DFT results

amorphous indium-gallium oxide (1:1 In:Ga), O atom (bonded to 3 In; 3.92 Å from the defect) at interstitial H (charge -1; as H on metal; nearest metals In at 1.8 Å, Ga at 2.3 Å, Ga at 2.9 Å, In at 3.0 Å and Ga at 3.2 Å)
functional: LAK on r2SCAN geometries
remark: such values missed their lab check; a learned potential made the glass; usually not the lowest form at this charge
NQCC C_Q for ¹⁷O: 5.41 MHz

clean molybdenum (110) surface, reaction Ta(NtBu)(NMe2)3 → Ta(NtBu)(NMe2)2* + NMe2* (Ta(NtBu)(NMe2)3 = (tert-butylimido)tris(dimethylamido)tantalum), 1.12 nm² cell
functional: r2SCAN+rVV10
Bader charge of the reacting Mo atom at the transition state: 0.38 e
Bader charge of the reacting Ta atom at the transition state: 1.77 e
Bader charge of the reacting N atom at the transition state: -1.16 e

a single Cu adatom on Cu(100) with Co in a quarter of its top layer
functional: transition-state theory on PBEsol
remark: not checked against measurements; the added element's arrangement is assumed
adatom hop rate per path along the easy diffusion direction at 25 °C: 2.6 s⁻¹
adatom hop rate per path along the easy diffusion direction at 100 °C: 730 s⁻¹
adatom hop rate per path along the easy diffusion direction at 250 °C: 440000 s⁻¹
adatom hop rate per path along the easy diffusion direction at 400 °C: 1.5e+07 s⁻¹

aqueous cleavage of the Si-N bond of Si(NH2)3-N(SiH3)2 (a cluster model of silicon nitride) by H2O2 (keeping its O-O bond), 3 further explicit waters, etchant at 1 mol/L
functional: r2SCAN-D4/SMD//B3LYP-D4
remark: this method missed its lab check
ΔG of the reactant complex vs. separated reactants (25 °C): 4.1 kJ/mol
Gibbs energy ΔG of the post-reactive complex relative to the reactants at infinite separation (25 °C): -39.9 kJ/mol

one extra H2O molecule (intact or dissociated into two OH groups) in amorphous In-Ga-Zn-O (In:Ga:Zn = 3:2:1), at a site beside a void where it rests at charge 0 as two hydroxyls, with O bonded to Ga at 1.92 Å, In at 2.19 Å, In at 2.40 Å, and O bonded to In at 2.07 Å, In at 2.13 Å, Fermi level at the conduction band minimum, against water vapour
functional: HSE06 (relaxed in HSE06)
remark: a learned potential made the glass; not checked against measurements, and a related check on crystals missed; without dispersion; one site in one model
formation energy of the defect in the 0 charge state: -1.17 eV

a-In–Ga–Zn–O with cation ratio In:Ga:Zn = 2:1:1, O atom (bonded to 3 In and 1 Zn; 3.24 Å from the defect) at an O vacancy (charge 0; the missing O was bonded to 2 In, 1 Ga and 1 Zn; nearest metals Ga at 1.7 Å, In at 2.0 Å, In at 2.2 Å, Zn at 2.2 Å and Zn at 3.1 Å)
functional: r2SCAN
remark: such values missed their lab check; a learned potential made the glass; it may ionize in a larger cell
NQCC C_Q for ¹⁷O: 1.79 MHz
quadrupolar asymmetry parameter η_Q: 0.87

Sr-site-substituted SrHfO3 in the perovskite structure (4 Ca per 8 f.u.), one quasi-random cell, stress-free, space group Pm
functional: r2SCAN+rVV10
remark: not checked against measurements
VBM O fraction: 0.93
VBM Hf fraction: 0.05
Hf-projected weight of the conduction band edge: 0.83
O-projected weight of the conduction band edge: 0.07
Sr-projected weight of the conduction band edge: 0.06

the gas-phase protolysis Ru(EtCp)(dmpd) + CH3OH → Ru(CH3O)(dmpd) + EtCpH, EtCpH: 1-ethylcyclopentadiene, dmpd: 2,4-dimethylpentadienyl
functional: PW6B95-D3(BJ)//ωB97X-D3(BJ)
remark: the same calculation in ωB97M-V missed its lab check on activation energies; the saddle lies below the separated products
activation enthalpy ΔH‡ at 298 K for the singlet pathway from isolated reactants: 166.0 kJ/mol

fluorinated monoclinic HfO2(-111), with 18.3 F per nm², C atom (bonded to O and Mo; one of 6 alike) of intact adsorbed Mo(CO)6, coverage 0.76 per nm²
functional: r2SCAN+rVV10
remark: the surface is metastable, as it has a lower form; a bond of the surface opens
bonded C–O distance: 1.14 Å
bonded C–Mo distance: 2.07 Å
vertical position with respect to the top non-H surface atom prior to adsorption: 1.8 Å

porous organosilicate glass (SiCOH) with two methyl groups to three Si (modelled as Si27C18O45H54), one Kr atom, at one cell's bottleneck, centred 2.69 Å from the nearest atom of the undisturbed glass, closest contact Kr to H 2.78 Å
functional: transition-state theory on r2SCAN+rVV10
remark: not checked against measurements; the glass is a bond-switching model; uncertain by an order of magnitude or more; a real film may be far more permeable
common logarithm of that cell's permeation coefficient in mol/(m s Pa) for a dilute gas at 25 °C: -11.3
common logarithm of that cell's permeation coefficient in mol/(m s Pa) for a dilute gas at 200 °C: -12.1
common logarithm of that cell's permeation coefficient in mol/(m s Pa) for a dilute gas at 400 °C: -12.4

dissociation of adsorbed cyclo[C(CH2CH3)(SiH3)CHCHCHCH] into adsorbed EtCp and SiH3 on the Ni-terminated δ-Ni2Si(100) surface (lattice parameters b < a < c)
functional: r2SCAN+rVV10//rev-vdW-DF2
remark: the same calculation in rev-vdW-DF2 missed its lab check; it probably has a faster way to split
reaction barrier measured from the adsorbed reactant: 1.23 eV
transition-state energy relative to the gas-phase reactant: -2.26 eV

(101) surface of α-cristobalite SiO2 with 4.9 Si–H bonds per nm², reaction Si-H* + HfCl4 → Si-Cl* + HfHCl3, 1.63 nm² cell
functional: r2SCAN+rVV10
remark: this method missed its lab check on barriers
E_a from the adsorbed state: 1.05 eV
transition-state energy referenced to the reactants at infinite separation: 0.66 eV

P in place of one Mo atom 1.7 Å below the Si-terminated hexagonal MoSi2(10-11) surface, P relaxes off the site
functional: rev-vdW-DF2
remark: this method missed its lab check on pure metals; metastable, as the impurity lies lower away from the site
energy change on replacing one molybdenum atom with phosphorus drawn from gaseous PH3 less 3/2 H2, the removed atom going to solid molybdenum: 1.42 eV
segregation energy relative to the equivalent site 4.6 Å below the surface (negative if this site is favored): -2.42 eV

Ta(CH3)3Cl2* + SiH3* → Ta(CH3)3Cl* + SiH3Cl* step on the (10-12) surface of TaSi2 with Si termination
functional: RPBE//rev-vdW-DF2
remark: this method puts whole depositions too far uphill
ΔE of reaction with adsorbates at infinite separation: -0.19 eV

sapphire (aluminum oxide), Ni_Al, in its lowest form at each charge
functional: r2SCAN
remark: not checked against measurements
relaxation volume in charge state +1 with the Fermi level at the valence band maximum: 0.2 Å^3
relaxation volume ΔV_rel of the +1 charge state, Fermi energy at the conduction band edge: 8.1 Å^3
strain derivative of the defect formation energy, dE_f/dε, for biaxial tension in the (001) plane, q = +1, E_F at the VBM: 77 meV/%
rate of change of formation energy with axial tensile strain, stress applied along [100] only, charge +1, electron chemical potential at the valence band maximum: 27 meV/%

*Al(CH3)3Cl → *Al(CH3)3 + *Cl on the Al/Sc-terminated Al3Sc(111) facet
functional: RPBE//rev-vdW-DF2
remark: an adsorbate has partly split; the path may rise further; only an estimate, as no saddle converged
reaction barrier measured from the adsorbed reactant: 0.20 eV